DFT results

Crystal  Space group  Case  Theory  Remark  Result  experiment
LaRu  P6_3/mmc  (11-20)-oriented surface, 7.3 Å thin film  r²SCAN  -  N(E) within ~0.2 eV of E_F 0.676 states/eV per atom  -
cadmium telluride  P4_2/mnm  (100)-oriented surface, 11.9 Å thin film  r²SCAN  -  IP 5.6 eV  CdTe (F-43m): ionisation energy = 5.9 eV (photoemission threshold)
Ti5Se4  I4/m  -  r²SCAN  -  N(E) within ~0.4 eV of E_F 0.742 states/eV per atom  -
KLi2SbSe4  I-42m  -  r²SCAN  -  hole eff. mass (directional harmonic avg.) 1.745 m0  -
Co4PdNi  P-6m2  -  EAM (force field)  -  B_0 174 GPa  -
SrSeO4  P21/c  (001) surface, 6.9 Å film  HSE12s  doubtful: it includes the strain energy of another functional's geometry  surface energy σ 0.4 J/m²  -
GaMoO4F  P4/nmm  (100)-oriented surface, 16.9 Å thin film  GGA-PBEsol  -  IP 8.0 eV  -
BaPtSn3  Fmm2  -  GGA-PBEsol  -  N(E) within ~0.4 eV of E_F 0.362 states/eV per atom  -
Sr3CaAl8  P3m1  neutral N interstitial, 36-atom cell  r²SCAN  -  largest displacement of a host atom 0.178 Å  -
Pd5Au7  C2/m  (100)-oriented surface, 6.4 Å thin film  rev-vdW-DF2  -  WF 5.4 eV  -
PtSi2  Pnnm  Bi at the Si position, 1/16 substitution  GGA-PBEsol  -  substitutional energy 1.1 eV  -
BaVNiP2  I-4m2  (100)-oriented surface, 7.7 Å thin film  HSE06  -  total magnetic moment per atom 0.2 μB/atom  -
stannite Cu2ZnGeS4  I-42m  Rh substituting for Cu, 1 in 8  HLE16  -  cell spin magnetic moment 2.003 μB; largest on-site spin moment 1.320 μB  -
Y4Zn3In  R-3m  Hg substituting for In, 1 in 4  GGA-PBEsol  -  N(E) within ~0.4 eV of E_F 0.834 states/eV per atom  -
HfNbAu  P4/nmm  (100)-oriented surface, 3.4 Å thin film  GGA-PBEsol  -  WF 3.8 eV  -
Co4Ga3Ge  P4/mmm  (110) surface, 8.0 Å film  r²SCAN  -  total magnetic moment per atom 0.4 μB/atom  -
CdZr3  Fmmm  -  SevenNet-0 (machine-learned potential)  -  Hill shear modulus 8.14 GPa; Hill-averaged Young's modulus 23.78 GPa; ν (Hill average) 0.461; longitudinal wave speed c_L in a polycrystal 3.978 km s⁻¹; isotropic aggregate V_S 1.067 km s⁻¹; Debye temperature from elastic constants 128.6 K  -
LaZnAl  C2/m  neutral Al vacancy, 24-atom cell  HSE06  -  N(E) within ~0.4 eV of E_F 0.485 states/eV per atom  -
Fe5GaAl4  P4/mmm  -  r²SCAN  doubtful: it relaxed to a cell whose proportions differ from the given one's by over 8%  volume per atom 13 Å3/atom  -
Y2Rh2Zn  Immm  -  optB88-vdW  -  N(E) within ~0.2 eV of E_F 0.531 states/eV per atom  -
In5Al  Fmmm  neutral Al-on-In antisite (10-fold site), 24-atom cell, In-rich  PET-OMAD-S (machine-learned potential)  -  formation energy E_f -0.2 eV  -
Ni2AuIn2  P4/mbm  -  MACE-MPA-0 (machine-learned potential)  without LO-TO splitting  maximum zone-center phonon frequency (no LO-TO splitting) 195 cm-1  -
Mg3Zn4O7  Imm2  -  DD-r²SCANH  -  calculated max. energy gap near E_F 4.712 eV; calculated energy separation between the highest filled and lowest empty states 4.712 eV  -
Mo5CuAl2  P-4m2  neutral Cu vacancy, 32-atom cell  r²SCAN  -  mean outward relaxation of the nearest neighbours around the defect -0.013 Å; largest displacement of a host atom 0.140 Å  -